First-principles data

1. V₄W₃ (I4/mmm): PET-OMat-S (machine-learned potential) (remark: without LO-TO splitting) highest zone-center phonon frequency 291 cm⁻¹
2. K₄Na₂SbBi (P6̄m2): PET-MAD-S 1.6 (machine-learned potential) (remark: without LO-TO splitting) highest zone-center phonon frequency 152 cm⁻¹
3. Hg₃Mg₅S₇Se (P3m1): PET-MAD-S 1.6 (machine-learned potential) (remark: without LO-TO splitting) highest zone-center phonon frequency 390 cm⁻¹
4. Ag5SbO4S (P4/nmm): SevenNet-l3i5 (machine-learned potential) (remark: without LO-TO splitting) highest zone-center phonon frequency 651 cm⁻¹
5. Ni₈FeCo (Cmmm): MACE-MPA-0 (machine-learned potential) (remark: without LO-TO splitting) highest zone-center phonon frequency 263 cm⁻¹
6. Zn4BiSe2Cl (I4/mmm): MACE-MPA-0 (machine-learned potential) (remark: without LO-TO splitting) highest zone-center phonon frequency 170 cm⁻¹
7. Pd2AgCu3 (P4/mmm): PBEsol (remark: without LO-TO splitting) highest zone-center phonon frequency 222 cm⁻¹
8. SrCaRu₂O₆ (C2/m): SevenNet-0 (machine-learned potential) (remark: without LO-TO splitting) highest zone-center phonon frequency 529 cm⁻¹
9. Rb₅RhSO₂ (P4/mmm): SevenNet-l3i5+D3(BJ) (machine-learned potential) (remark: without LO-TO splitting) highest zone-center phonon frequency 627 cm⁻¹
10. C₂Cl₁₆Si₆ (P1̄), under an applied pressure of 1.5 GPa: r2SCAN+D3(BJ) (remark: without LO-TO splitting) highest zone-center phonon frequency 888 cm⁻¹
11. Hf₄NbN₄ (I4/m): MACE-MPA-0 (machine-learned potential) (remark: without LO-TO splitting) highest zone-center phonon frequency 511 cm⁻¹
12. Sc4AgNi2Hg (R-3m): PBEsol (remark: without LO-TO splitting) highest zone-center phonon frequency 235 cm⁻¹
13. RePd4Ag (Pmmm): MACE-MPA-0 (machine-learned potential) (remark: without LO-TO splitting) highest zone-center phonon frequency 182 cm⁻¹
14. MoAu7 (P-6m2): EAM (force field) (remark: without LO-TO splitting) highest zone-center phonon frequency 144 cm⁻¹
15. CaSr3Pd (I4mm): PBEsol (remark: without LO-TO splitting) highest zone-center phonon frequency 162 cm⁻¹
16. Sr₂SH₂ (P3̄m1): PET-MAD-S 1.6 (machine-learned potential) (remark: without LO-TO splitting) highest zone-center phonon frequency 912 cm⁻¹
17. MgMnIrPt (F4̄3m): HSE06 (remark: not the ground state; without LO-TO splitting) highest zone-center phonon frequency 316 cm⁻¹
18. Ag₂CuIn₂ (I4/mmm): SevenNet-0 (machine-learned potential) (remark: without LO-TO splitting) highest zone-center phonon frequency 144 cm⁻¹
19. W₆Cu₇ (R3̄m): r²SCAN (remark: without LO-TO splitting) highest zone-center phonon frequency 365 cm⁻¹
20. Ni₆AgCu (C2/m): SevenNet-0 (machine-learned potential) (remark: without LO-TO splitting) highest zone-center phonon frequency 248 cm⁻¹
21. MgBeCd₄Se₆ (P3m1): SevenNet-0 (machine-learned potential) (remark: without LO-TO splitting) highest zone-center phonon frequency 479 cm⁻¹
22. CsKCdPb (Ama2): r²SCAN (remark: without LO-TO splitting) highest zone-center phonon frequency 162 cm⁻¹
23. Mn3FePt4 (P4/mmm): rVV10 (remark: not the ground state; without LO-TO splitting) highest zone-center phonon frequency 249 cm⁻¹
24. CsMoSeO₆ (P312): MACE-MPA-0 (machine-learned potential) (remark: without LO-TO splitting) highest zone-center phonon frequency 625 cm⁻¹